optB88-vdW//r²SCAN+rVV10 run on bare W(110), reaction Hf(NMe2)4 → C8H23HfN4* + H* (by C-H scission; Hf(NMe2)4 = tetrakis(dimethylamido)hafnium) at a full inhibitor layer of bis(dimethylamino)dimethylsilane (bound by SiMe2(NMe2)2 → SiC4H12N* + C2H6N*; 1.3 per nm²), less one molecule per cell,, 1.48 nm² cell (remark: not checked against measurements) finished: transition-state energy (relative to the separated reactants) = -1.68 eV, activation barrier (from the adsorbed state) = 0.44 eV, shift of the transition-state energy by the inhibitor (inhibited less uninhibited surface, each at its best site) = 1.24 eV, reaction energy (from the separated reactants to the adsorbed products) = -2.52 eV
r²SCAN+rVV10 run on pristine Ru(0001), reaction [S]* + HfCp(NMe2)3 → NMe2* + [S]Hf(C5H5)(NMe2)2* (HfCp(NMe2)3 = (cyclopentadienyl)tris(dimethylamido)hafnium) at a full inhibitor layer of benzenethiol (bound by PhSH → C6H5* + S* + ½ H2; 1.9 per nm²), 1.57 nm² cell (remark: not checked against measurements; from a constrained structure, not a true saddle) finished: transition-state energy (relative to the separated reactants) = 0.98 eV, activation barrier (from the adsorbed state) = 1.94 eV